Q: What does harmonic transition-state theory on RPBE//rev-vdW-DF2 give for the reaction Ir(EtCp)* + O* → Ir* + cyclo[C(CH2CH3)(O)CHCHCHCH]* on Ir(111) (remark: the saddle is only one stage's, and another may be higher; the barrier may be too low, as DFT didn't follow the whole path; DFT didn't follow the whole path)?
A: The log10 of the forward rate constant in s⁻¹ (200 °C, per site at unit coverages) is -18.6, the log10 of the forward rate constant in s⁻¹ (300 °C, per site at unit coverages) is -13.4, the log10 of the forward rate constant in s⁻¹ (400 °C, per site at unit coverages) is -9.8 and the log10 of the backward rate constant in s⁻¹ (300 °C, per site at unit coverages) is 2.9.

Q: What does scalar-relativistic MP2 give for an isolated pair of neutral Xe and Au atoms (lowest electronic state found, head-on collision, by centre-of-mass energy) (remark: not checked against measurements)?
A: The distance of closest approach (at 1 eV) is 2.300 Å, the distance of closest approach (at 3 eV) is 2.087 Å, the distance of closest approach (at 10 eV) is 1.828 Å, the distance of closest approach (at 30 eV) is 1.575 Å, the distance of closest approach (at 100 eV) is 1.290 Å and the distance of closest approach (at 300 eV) is 1.041 Å.